V4Zn5 (I4/mmm); r²SCAN; average Bader volume of V 12.3 Å^3; average Bader volume of Zn 14.8 Å^3
La6SiSb2Te3 (C2/m); r2SCAN+rVV10; average Bader volume of La 24.5 Å^3; average Bader volume of Si 38.5 Å^3; average Bader volume of Sb 43.6 Å^3; average Bader volume of Te 43.9 Å^3
CaNiSn3 (Cmmm); r²SCAN; average Bader volume of Ca 15.1 Å^3; average Bader volume of Ni 17.7 Å^3; average Bader volume of Sn 29.0 Å^3
K2TlMoF6 (P21/c); r2SCAN+U; average Bader volume of K 19.9 Å^3; average Bader volume of Tl 29.9 Å^3; average Bader volume of Mo 13.0 Å^3; average Bader volume of F 16.6 Å^3
Rb2AsH (Cmcm); r2SCAN+rVV10; average Bader volume of Rb 32.9 Å^3; average Bader volume of As 52.7 Å^3; average Bader volume of H 11.6 Å^3
Y2RuZn4 (P4/nmm); r²SCAN; average Bader volume of Y 15.9 Å^3; average Bader volume of Ru 21.3 Å^3; average Bader volume of Zn 18.2 Å^3
SrScPt2In (I-4m2); r²SCAN; average Bader volume of Sr 19.1 Å^3; average Bader volume of Sc 11.9 Å^3; average Bader volume of Pt 30.7 Å^3; average Bader volume of In 22.0 Å^3
Sc4PdAl3 (P4/mmm); r²SCAN; average Bader volume of Sc 12.1 Å^3; average Bader volume of Pd 26.1 Å^3; average Bader volume of Al 25.5 Å^3